the Bethe-Salpeter equation (on r²SCAN's bands, from G0W0's gap) predicts that K2Al2As2O7 (space group P6_3mc) has a calculated optical gap (first bright exciton, based on the G₀W₀ band gap) of 5.96 eV. the Bethe-Salpeter equation (on r²SCAN's bands, from G0W0's gap) predicts that CsSrF3 (cesium strontium fluoride) (space group Pm-3m) has a calculated optical gap (first bright exciton, based on the G₀W₀ band gap) of 9.18 eV. the Bethe-Salpeter equation (on r²SCAN's bands, from G0W0's gap) predicts that CsTaB6O12 (space group R-3) (gap: G0W0) has a calculated optical gap (first bright exciton, based on the G₀W₀ band gap) of 5.85 eV. the Bethe-Salpeter equation (on r²SCAN's bands, from G0W0's gap) predicts that Na2HfSe3 (space group C2/m) (gap: G0W0) has a calculated optical gap (first bright exciton, based on the G₀W₀ band gap) of 3.06 eV. the Bethe-Salpeter equation (on r²SCAN's bands, from G0W0's gap) predicts that Be(OH)2 (space group P-3m1) (gap: G0W0) has a calculated optical gap (first bright exciton, based on the G₀W₀ band gap) of 7.52 eV. the Bethe-Salpeter equation (on r²SCAN's bands, from G0W0's gap) gives HB4O5F3 (space group Pc) a calculated optical gap (first bright exciton, based on the G₀W₀ band gap) of 10.42 eV. the Bethe-Salpeter equation (on r²SCAN's bands, from G0W0's gap) gives monoclinic LiYO2 a calculated optical gap (first bright exciton, based on the G₀W₀ band gap) of 6.14 eV. the Bethe-Salpeter equation (on r²SCAN's bands, from G0W0's gap) gives Na32PdO15 (space group Im-3m) (gap: G0W0) a calculated optical gap (first bright exciton, based on the G₀W₀ band gap) of 2.76 eV. the Bethe-Salpeter equation (on r²SCAN's bands, from G0W0's gap) predicts that double perovskite Sr2CdWO6 (space group P2_1/c) (gap: G0W0) has a calculated optical gap (first bright exciton, based on the G₀W₀ band gap) of 4.46 eV. the Bethe-Salpeter equation (on r²SCAN's bands, from G0W0's gap) predicts that KH4ClF4 (space group I4_1/a) has a calculated optical gap (first bright exciton, based on the G₀W₀ band gap) of 8.38 eV. the Bethe-Salpeter equation (on r²SCAN's bands, from G0W0's gap) predicts that BeP2O4F4 (space group C2) (gap: G0W0) has a calculated optical gap (first bright exciton, based on the G₀W₀ band gap) of 8.96 eV. the Bethe-Salpeter equation (on r²SCAN's bands, from G0W0's gap) predicts that BaAl4O7 (space group C2/c) (gap: G0W0) has a calculated optical gap (first bright exciton, based on the G₀W₀ band gap) of 6.09 eV. the Bethe-Salpeter equation (on r²SCAN's bands, from G0W0's gap) gives brannerite-type magnesium metavanadate (gap: G0W0) a calculated optical gap (first bright exciton, based on the G₀W₀ band gap) of 3.43 eV. the Bethe-Salpeter equation (on r²SCAN's bands, from G0W0's gap) gives yavapaiite-type BaTi(PO4)2 (gap: G0W0) a calculated optical gap (first bright exciton, based on the G₀W₀ band gap) of 4.47 eV. the Bethe-Salpeter equation (on r²SCAN's bands, from G0W0's gap) gives Rb2Be2O3 (space group P2_1/c) (gap: G0W0) a calculated optical gap (first bright exciton, based on the G₀W₀ band gap) of 5.47 eV. the Bethe-Salpeter equation (on r²SCAN's bands, from G0W0's gap) predicts that Ba3GeSi2O9 (space group C2/c) (gap: G0W0) has a calculated optical gap (first bright exciton, based on the G₀W₀ band gap) of 6.69 eV. the Bethe-Salpeter equation (on r²SCAN's bands, from G0W0's gap) predicts that LiPHF5 (space group P1) (gap: G0W0) has a calculated optical gap (first bright exciton, based on the G₀W₀ band gap) of 10.25 eV. the Bethe-Salpeter equation (on r²SCAN's bands, from G0W0's gap) predicts that YInSiO5 (space group C2/c) (gap: G0W0) has a calculated optical gap (first bright exciton, based on the G₀W₀ band gap) of 4.92 eV. the Bethe-Salpeter equation (on r²SCAN's bands, from G0W0's gap) predicts that MgNb2O6 (space group Pbcn) (gap: G0W0) has a calculated optical gap (first bright exciton, based on the G₀W₀ band gap) of 4.70 eV. the Bethe-Salpeter equation (on r²SCAN's bands, from G0W0's gap) gives P2O3S2 (space group C2) (gap: G0W0) a calculated optical gap (first bright exciton, based on the G₀W₀ band gap) of 5.85 eV. the Bethe-Salpeter equation (on r²SCAN's bands, from G0W0's gap) gives Zn2(Se2O4)(SeO3) (space group P1) (gap: G0W0) a calculated optical gap (first bright exciton, based on the G₀W₀ band gap) of 3.72 eV. the Bethe-Salpeter equation (on r²SCAN's bands, from G0W0's gap) gives K2NaPO4 (space group I-4) (gap: G0W0) a calculated optical gap (first bright exciton, based on the G₀W₀ band gap) of 7.49 eV. the Bethe-Salpeter equation (on r²SCAN's bands, from G0W0's gap) gives PtGa6Si2O9 (space group Fm-3m) (gap: G0W0) a calculated optical gap (first bright exciton, based on the G₀W₀ band gap) of 3.34 eV. the Bethe-Salpeter equation (on r²SCAN's bands, from G0W0's gap) gives BeGeN2 (space group Pna2_1) a calculated optical gap (first bright exciton, based on the G₀W₀ band gap) of 5.39 eV.